V₅W₂Cr [I4/mmm] | MACE-MPA-0 (machine-learned potential) | lowest optical phonon frequency at Γ (imaginary shown as negative): 145.7 cm^-1
HfPo (10-10) surface [P6₃/mmc], 6.4 Å thick | HSEsol (remark: doubtful: it includes the strain energy of another functional's geometry) | E_surf: 0.17 J/m2
ordered AgGe₀.₅Si₀.₅S₂ [Pmn2₁] | TASK | m_e*: 0.69 m0
ordered In₀.₈Al₀.₂N (100) surface [I-4m2], 6.9 Å thick | LDA (remark: doubtful: the cells may differ in a second way, such as a distortion that only some of them made, so their differences needn't come from the stated change) | ionization energy: 5.54 eV